| compound | space group | functional | result |
|---|---|---|---|
| CsOsO3F3 | R3 | hybrid DFT (HSE06) | E_g^HSE06 4.21 eV |
| Cs3FeCl5 | Cmcm | r2SCAN+rVV10 | ΔE_f -1.9 eV/atom |